crystal & symmetry & system & functional & result \\
\hline
Rb$_{3}$Cr(OH)$_{6}$(01-12) surface & R-3c, #167 & terminated by a half-occupied layer of Rb over H & r2SCAN+U & filled surface-state level above E$_{v}$ 0.15 eV; tensile surface stress τ averaged over in-plane directions 0.1 N/m \\
MgCd$_{2}$O$_{3}$(1 0 0) surface & Cmc2$_{1}$, #36 & terminated by Cd over O & r2SCAN meta-GGA & filled surface-state level above E$_{v}$ 0.12 eV; tensile surface stress τ averaged over in-plane directions 0.0 N/m \\
BaSi$_{4}$O$_{9}$(11-22) surface & P-6c2, #188 & terminated by O over 2 O, SiO, O, O and Si & r2SCAN meta-GGA & filled surface-state level above E$_{v}$ 0.93 eV; tensile surface stress τ averaged over in-plane directions 2.0 N/m \\
Sr$_{2}$NF(2 1 0) surface & Fd-3m, #227 & terminated by N (out of Sr$_{2}$N$_{2}$F$_{2}$) over Sr, Sr$_{2}$NF$_{2}$ (out of Sr$_{2}$N$_{2}$F$_{2}$) and Sr & r2SCAN meta-GGA & filled surface-state level above E$_{v}$ 0.49 eV; depth of empty surface states below the conduction band minimum 0.90 eV; tensile surface stress τ averaged over in-plane directions 0.1 N/m \\
β-BaMo$_{2}$TeO$_{9}$(1 0 0) surface & - & terminated by O (out of 3 O) over 2 O (out of 3 O) and Mo$_{2}$O & r2SCAN meta-GGA & filled surface-state level above E$_{v}$ 0.63 eV; tensile surface stress τ averaged over in-plane directions -0.3 N/m \\
two-layer pseudowollastonite (CaSiO$_{3}$) & C2/c, #15 & (1 0 -1) facet, terminated by O over Ca & r2SCAN meta-GGA & filled surface-state level above E$_{v}$ 0.66 eV; tensile surface stress τ averaged over in-plane directions 0.0 N/m \\
Ba$_{3}$GdInS$_{6}$(10-11) surface & R-3c, #167 & terminated by a half-occupied layer of In over S & r2SCAN+rVV10 & filled surface-state level above E$_{v}$ 0.89 eV; depth of empty surface states below the conduction band minimum 0.77 eV; tensile surface stress τ averaged over in-plane directions 0.3 N/m \\
MgVN$_{2}$(1 1 0) surface & P2/c, #13 & terminated by N over Mg & r2SCAN meta-GGA & filled surface-state level above E$_{v}$ 0.16 eV; tensile surface stress τ averaged over in-plane directions 0.0 N/m \\
NaMgAs & P4/nmm & (100) surface, ending in half a plane of NaMgAs over NaMgAs & r2SCAN meta-GGA & filled surface-state level above E$_{v}$ 0.54 eV; depth of empty surface states below the conduction band minimum 0.18 eV; tensile surface stress τ averaged over in-plane directions -0.1 N/m \\
SrGe2O5 & C2/c & (100) surface, ending in O over O and SrGe2O & r2SCAN meta-GGA & filled surface-state level above E$_{v}$ 0.24 eV; tensile surface stress τ averaged over in-plane directions 1.6 N/m \\
HfGe$_{2}$O$_{6}$(1 1 0) surface & C2/c, #15 & terminated by O over O and Hf & r2SCAN meta-GGA & filled surface-state level above E$_{v}$ 0.26 eV; tensile surface stress τ averaged over in-plane directions 1.8 N/m \\
NiSO$_{4}$(1 1 0) surface & Cmcm, #63 & terminated by O over S and 2 O & r2SCAN+U & filled surface-state level above E$_{v}$ 0.93 eV; depth of empty surface states below the conduction band minimum 0.24 eV; tensile surface stress τ averaged over in-plane directions 0.6 N/m \\